First-principles data

C1 Si8 Sn1 (space group R3m)
functional: HSE06
V/N: 19.3 Å³/atom

B4 Ta3 (space group Immm), uniaxial [001] strain of +1.5%
functional: r2SCAN
longest center-to-vertex distance in the B coordination polyhedron: 1.842 angstrom
strain averaged over the two transverse directions: -0.344 %

Ir1 Ru3 Si5 W1 (space group P4mm)
functional: OFR2
N(E) within ~0.2 eV of EF: 0.440 states/eV per atom

Heusler Cu2MnSn, spin arrangement: tetrahedral
functional: LDA
maximum spin magnetic moment on a single atom: 3.273 μ_B
measured: Cu2MnSn (Heusler, Fm-3m): ordered moment 4.1 μB (for Mn)

Ru4 Ti5 W1 (space group P4/mmm), at a pressure of 2 GPa
functional: r2SCAN
N(E) within ~0.2 eV of EF: 0.407 states/eV per atom

arsenic monosulfide (AsS) (space group C2/c), at a pressure of 1.5 GPa
functional: TASK
calculated bandgap: 2.16 eV
measured: AsS (α-realgar, P21/c) at ambient pressure: band gap 2.4 eV

Fe1 Sn1 U1 (space group P-62m)
functional: mBEEF
remark: doubtful: it includes the strain energy of another functional's geometry
formation energy per atom: 0.09 eV/atom

Ir2 Si2 Sr1 (space group I4/mmm), uniaxial ε_[100] = +3%, ε⊥ = 0
functional: r2SCAN+rVV10
N(E) within ~0.2 eV of EF: 0.243 states/eV per atom